Computed values

Compound, Symmetry, Functional, EFG tensor eigenvalue Vzz for Ti [×10²¹ V/m²], Asymmetry parameter η of the Ti EFG tensor, Magnitude of the Ti quadrupole coupling constant [MHz], Highest-frequency Ti NQR line [MHz]
CsAg2TiCl8, P-1, r²SCAN+rVV10, 1.14, 0.65, 6.80, 1.39